Computed values

Within HSE06+D3, delta-MoN (space group P6_3mc) is found to have a μ_spin(Mo) of 0.00 μB.

Within MS2, Mo5Ge3 (space group P63/mcm) is found to have a μ_spin(Mo) of 0.00 μB.

Within PBE+D3, cubic GaMo4S8 (space group F-43m) is found to have a μ_spin(Mo) of 0.15 μB.

red bronze KMo3O9 (space group C2/m) was studied in HSE, where its μ_spin(Mo) equals 0.00 μB.

Within SCAN, tugarinovite (MoO2) is found to have a μ_spin(Mo) of 0.00 μB.